First-principles data

Crystal; Symmetry; Theory; Formation enthalpy [eV per atom]; lab value
hexagonal YAlO3 (yttrium orthoaluminate); P6_3cm; DFT-r2SCAN; -3.54; YAlO3 (perovskite, Pnma): formation enthalpy = -1813.4 kJ/mol (298 K)